Simulation summary

crystal & method & remark & result \\
\hline
gas-phase ion-pair formation e⁻ + SnCl4(NMe3) → SnCl3(NMe3)⁺ + Cl⁻ + e⁻ & ωB97M-V//ωB97X-D3(BJ) & not checked against measurements & thermochemical threshold energy at 0 K 6.29 eV \\
gas-phase dissociation SiMe3(nBu) → SiMe2(nBu) + CH3 & r²SCAN-D4//ωB97X-D3(BJ) & not checked against measurements & bond dissociation energy at 0 K 3.63 eV \\